Simulation summary

PBEsol on r2SCAN geometries gives Au_i in amorphous WN (relaxed from the largest voids, mean over sites) (remark: the same calculation in r2SCAN missed its lab check; a learned potential made the glass; an estimate, as the glass settled further at some sites; some hops end in hardly any well; single hops understate the barrier to diffusion) a saddle-point energy of the lowest-barrier hop relative to bulk Au of 2.78 eV.
r2SCAN-D4//ωB97X-D3(BJ) predicts that the gas-phase dissociative electron attachment e⁻ + Ti(SiH3)(NMe2)3 → Ti(SiH3)(NMe2)2⁻ + NMe2 (remark: not checked against measurements) has an E$_{th}$ (thermochemical, 0 K) of 2.77 eV.
harmonic transition-state theory on rev-vdW-DF2 predicts that CH$_{3}$CH(CH$_{3}$)OH* → CH$_{3}$CH(CH$_{3}$)O* + H* on Rh(111) precovered with 9.9 F/nm² (1.01 nm² cell) (remark: this method missed its lab check on clean surfaces' barriers; may be too fast, as any rise to the separated fragments isn't counted) has a lg(k$_{fwd}$/s⁻¹) at 200 °C of -2.8, a lg(k$_{fwd}$/s⁻¹) at 300 °C of 0.2 and a lg(k$_{fwd}$/s⁻¹) at 400 °C of 2.3.
ωB97M(2) with measured sublimation enthalpies gives the reaction Cu(hfac)(cod)(g) + 1/2 chd(g) → Cu(s) + Hhfac(g) + cod(g) + 1/2 C6H6(g) (Hhfac: hexafluoroacetylacetone (enol), chd: 1,3-cyclohexadiene, cod: 1,5-cyclooctadiene, hfac: hexafluoroacetylacetonate) (remark: the same calculation in ωB97M-V missed its lab check) a ΔH(298 K) of reaction of 0.33 eV.
rev-vdW-DF2//r2SCAN+rVV10 predicts that the reaction 1/2 H2(g) → H(surface) on H-covered GaN(10-10) at a coverage of 8.1 H atoms/nm², starting from the clean surface (0.99 nm² cell) (remark: not checked against measurements) has an average ΔE of reaction over the coverage range from zero to the present coverage of -0.89 eV and a mean energy of reaction for raising the coverage from 6.1 per nm² to this value of -0.92 eV.
RPBE + harmonic transition-state theory on rescaled rev-vdW-DF2 geometries and vibrations predicts that out-diffusion of C toward the ferromagnetic Ni(111) surface (2.1 C atoms/nm², from its most stable site up to 2.15 Å deep to that on the surface) (remark: the same calculation in rev-vdW-DF2 missed its lab check) has a base-10 logarithm of the rate constant in s⁻¹ at 200 °C of 0.9, a base-10 logarithm of the rate constant in s⁻¹ at 300 °C of 3.0 and a base-10 logarithm of the rate constant in s⁻¹ at 400 °C of 4.5.
r2SCAN meta-GGA gives Ru [Fm-3m] (in compression along [110], other stresses relaxed) (remark: past the first instability in r2SCAN) a true compressive stress at 16% compression of 109.8 GPa.
LAK on r2SCAN geometries gives a Zn atom (bonded to 4 O; 3.16 Å from the defect) at interstitial H (charge +1; as a hydroxyl; nearest metals Zn at 2.4 Å, Zn at 2.5 Å, Zn at 2.5 Å, In at 2.8 Å and Zn at 2.9 Å) in non-crystalline In-Zn oxide of metal composition In:Zn = 2:1 (remark: such values missed their lab check; a learned potential made the glass) a nuclear quadrupole coupling constant C_Q of ⁶⁷Zn of 26.2 MHz.
PBEsol ΔSCF on r2SCAN+rVV10 geometries gives a Ta atom (in C8H20N2OTa; bonded to 2 N and O, and to 2 O of the surface) of the adsorbed product of the step O-Ta(NtBu)(NEt2)2* + H2O → O-Ta(NtBu)(NEt2)(OH)* + HNEt2 (earlier: Ta(NtBu)(NEt2)3 binds at O-H and loses NEt2 as HNEt2) on hydroxylated hexagonal La2O3(0001), with 10.0 OH per nm² (coverage 0.83 per nm²) (remark: its lab check passed, but had no case like this; one of several forms of this termination; the surface is metastable, as it has a lower form; its calibration, in a metal, may not carry over; the product may have lower forms; a little less sure, as it converged slowly; less sure for a transition metal in a compound) an E$_{B}$(Ta 4f7/2) (adsorbate-free surface E$_{vac}$ = 0, calibrated to one experimental line) of 27.63 eV.
HSE06 on r2SCAN geometries predicts that Si [P6$_{3}$/mmc] (hexagonal-diamond structure, in tension along [2-1-10], other stresses relaxed) (remark: the same calculation in r2SCAN missed its lab check) has an ideal tensile strength (ITS) estimate at the critical strain from r2SCAN of 23.3 GPa.
r2SCAN+rVV10 gives HBr on bare beta-Si$_{3}$N$_{4}$(10-10) (coverage 0.76 per nm², intact) (remark: not checked against measurements; at best metastable, as a reacted form is lower in r2SCAN+rVV10) an electronic adsorption energy ΔE$_{ads}$, exothermic negative of -0.70 eV.
r2SCAN on HSE06 geometries predicts that an Y-for-Zr substitution neighboring a F-for-O substitution in monoclinic ZrO$_{2}$ [P2$_{1}$/c] (charge -1, spin 1/2, on the O site with 3 Zr at a mean 2.09 Å, about C1 symmetry, nucleus: Zr with 7 O at 2.06 to 2.25 Å, 3.4 Å from the atom with the most spin) (remark: hardly checked against measurements for such a metal; the orbital term is left out, and may be large; the isotropic part lacks core polarization; in a test radical the isotropic part was over 25% off the all-electron value) has an anisotropic component (A∥ − A$_{iso}$)/2 of the ⁹¹Zr hyperfine tensor of 1.30 MHz.